Simulation summary

Formula  Symmetry  Case  Theory  Remark  Result
NbPdGe  Pnma  -  PET-OMat-S (machine-learned potential)  -  formation energy -0.51 eV per atom
Pt2Pd2SiGe  P4mm  -  DFT (PBEsol)  -  atomic volume 15.2 Å^3/atom
Al₅Rh₄Ru  P4/mmm  -  vdW-DF-cx  doubtful: it includes the strain energy of another functional's geometry  formation energy -1.00 eV per atom
ScTe  P63/mmc  Zr substituting for Sc, 1 in 16  HSE06 hybrid DFT  doubtful  energy of substitution 0.77 eV
PdSnSe3  P21/m  sheet, 2 layers  HSE06+D3(BJ)  -  vacuum work function 5.22 eV
AgCuTeO  P4/nmm  (100) surface, 7.5 Å film  DFT (PBEsol)  doubtful: this method may have relaxed the cell to another structure than the given one  E_surf 0.27 J m-2
Hg₂CdMgTe₄(112̄0) surface  R3m  9.2 Å thick film  r2SCAN meta-GGA  -  EA 3.94 eV
AuNiSr₃  C2/m  -  PET-OMat-S (machine-learned potential)  -  bulk modulus B 18 GPa
Ti₃Hf₃Si₄  Amm2  -  PET-MAD-S 1.6 (machine-learned potential)  -  bulk modulus B 125 GPa
HgBa₂O₂Br₂(010) surface  C2/m  10.6 Å thick film  mBEEF  -  ionization potential (IP) 5.46 eV
LiNbO2  P63/mmc  Ru substituting for Nb, 1 in 8  r2SCAN meta-GGA  -  energy of substitution 5.41 eV
Nb₃N  Pnma  -  r2SCAN meta-GGA  -  lattice constant a 5.517 angstrom; length of lattice vector b 8.016 angstrom; unit-cell edge length c 5.471 angstrom; density 8.036 g/cm3; average nearest-neighbor distance ⟨dNN⟩ 2.138 angstrom; shortest interatomic distance 2.128 angstrom